According to HSE06, Ba2Ge5S12 in P1 has a calculated smallest direct gap of 2.69 eV.
According to r²SCAN+rVV10, GaCrSe3 in R3m (remark: the magnetic order is undecided) has a net spin moment of 0.60 μB/atom.
According to r²SCAN+rVV10, BaHgSe2 in Pa-3 has a B0 of 24 GPa.
According to r²SCAN, LuBiF6 in P21/m has a crystal density of 8.04 g/cm³, a formation energy with respect to competing phases of 6 meV per atom and a cohesive energy of the solid of 4.98 eV atom⁻¹.